Compound, Symmetry, Case, measured, Theory, Remark, Result
(0001)-oriented Br₆Cs₂Ta surface, P3̄m1, t_film = 12.5 Å, -, r2SCAN+SOC, -, calculated energy gap 0.00 eV
As₃In₆P₂Sb, Pmm2, -, -, SCAN+rVV10, -, average volume per atom 28.1 Å^3/atom
F₆FeY, Fm3̄m, -, -, N12, -, calculated energy gap 1.29 eV
cristobalite-like germanium diselenide, I4̄2d, -, GeSe2 (amorphous): optical gap = 2.2 eV (optical absorption), DD-RSH-CAM, -, calculated widest gap in the density of states around EF 2.590 eV; calculated energy separation between the highest filled and lowest empty states 2.590 eV
chalcopyrite-type zinc silicon phosphide, -, "Mo on the Zn site, 1-in-8 replacement", "undoped ZnSiP2 (chalcopyrite, I-42d): band gap = 2.1 eV", DFT (LDA), doubtful, calculated widest gap in the density of states around EF 0.344 eV
(112̄0)-oriented InSc₂Se surface, P6₃/mmc, t_film = 5.4 Å, -, hybrid DFT (HSE06), -, mean density of states in a window of roughly ±0.2 eV centred on EF 0.617 states/eV per atom
S₃Se₂Sn₄Te₃, P3m1, "neutral missing Sn atom (site 2 of 4), 36-atom host supercell, chemical potentials taken from the elemental phases", -, GAM, doubtful: it includes the strain energy of another functional's geometry, ΔEf -0.92 eV
BiGaSn, -, "slab model of the (110) surface, ca. 12 Å thick, outermost gallium exchanged for aluminum", -, DFT (r2SCAN), doubtful, mean density of states in a window of roughly ±0.2 eV centred on EF 0.456 states/eV per atom
Cu₂MoNi, P4mm, "Zn on the Ni site, 1-in-8 replacement", -, DFT (r2SCAN), -, mean density of states in a window of roughly ±0.4 eV centred on EF 0.603 states/eV per atom
As₂Ga₅InP₄, C222, "neutral P-on-Ga antisite (site 2 of 3), 24-atom supercell", -, DFT (r2SCAN), -, mean radial shift ⟨Δr⟩ of the defect's first neighbours (negative if inward) 0.022 Å; maximum atomic displacement in the host lattice 0.063 Å
MnN₂W, P6₃/mmc, "neutral missing W atom, 32-atom host supercell, chemical potentials taken from the elemental phases", -, DFT-PBEsol, -, ΔEf 1.96 eV
Ga8N3P3Sb2, Pm, "neutral Ga-on-Sb antisite (site 1 of 2), 32-atom cell, from the pure elements", -, PET-OMat-S (machine-learned potential), -, ΔEf 0.52 eV